1. α-cristobalite SiO2(101) with 4.9 single silanols per nm², band of the torsion of OH bonded to Si (one mode per cell) at the reacting site before the step Hf-O-H* + AlMe3 → Hf-O-AlMe2* + CH4 (earlier: HfCl4 binds at O-H and loses Cl as HCl, then H2O replaces the grafted group's Cl with OH, releasing HCl (three times)), 1.6 nm² cell: rev-vdW-DF2 (remark: such values missed their lab check in r2SCAN+rVV10) wave number (harmonic) 799 1/cm